Calculated properties

Q: What does LAK on r²SCAN geometries give for an O atom (neighbours Ga at 1.84 Å (which has 4 O), Zn at 1.98 Å (4 O), In at 2.11 Å (5 O); 3.14 Å from the defect) at an O vacancy (charge +2; the missing O was bonded to 2 In and 1 Ga; nearest metals In at 2.2 Å, Ga at 2.3 Å, Zn at 2.8 Å and In at 3.3 Å) in low-density non-crystalline InGaZnO₄ (mass density 4.75 g/cm³) (remark: such values missed their lab check; a learned potential made the glass; includes a lasting rearrangement of the glass)?
A: The ¹⁷O QCC (C_Q) is 4.25 MHz and the asymmetry parameter η of the electric field gradient tensor is 0.09.